* AlNd3S6 in Cmc21: r²SCAN λ (r2SCAN, electron doping of 0.1 e/atom) 0.82, Allen-Dynes logarithmic average frequency ω_ln for n-type doping of 0.1 carriers per atom, calculated with r2SCAN 14.2 meV, r2SCAN superconducting transition temperature from anisotropic theory with 0.1 added electrons per atom 8.5 K, SC transition temperature (r2SCAN, electron-doped, 0.1 e⁻/atom) 7.7 K
* MgCd2Se2S in Cmc21: r²SCAN λ (r2SCAN, electron doping of 0.1 e/atom) 1.59, Allen-Dynes logarithmic average frequency ω_ln for n-type doping of 0.1 carriers per atom, calculated with r2SCAN 5.6 meV, r2SCAN superconducting transition temperature from anisotropic theory with 0.1 added electrons per atom 9.0 K, SC transition temperature (r2SCAN, electron-doped, 0.1 e⁻/atom) 8.7 K
* Cd2MgTe3 in Cc: r²SCAN (remark: the doped crystal may be unstable) λ (r2SCAN, electron doping of 0.1 e/atom) 0.84, Allen-Dynes logarithmic average frequency ω_ln for n-type doping of 0.1 carriers per atom, calculated with r2SCAN 3.9 meV, r2SCAN superconducting transition temperature from anisotropic theory with 0.1 added electrons per atom 2.2 K, SC transition temperature (r2SCAN, electron-doped, 0.1 e⁻/atom) 2.2 K
* LiSiB in F-43m: r²SCAN λ (r2SCAN, electron doping of 0.1 e/atom) 0.34, Allen-Dynes logarithmic average frequency ω_ln for n-type doping of 0.1 carriers per atom, calculated with r2SCAN 44.4 meV, r2SCAN superconducting transition temperature from anisotropic theory with 0.1 added electrons per atom 0.7 K, SC transition temperature (r2SCAN, electron-doped, 0.1 e⁻/atom) 0.7 K
* indium sulfide in R-3m: r²SCAN λ (r2SCAN, electron doping of 0.1 e/atom) 0.31, Allen-Dynes logarithmic average frequency ω_ln for n-type doping of 0.1 carriers per atom, calculated with r2SCAN 18.1 meV, r2SCAN superconducting transition temperature from anisotropic theory with 0.1 added electrons per atom 0.1 K, SC transition temperature (r2SCAN, electron-doped, 0.1 e⁻/atom) 0.1 K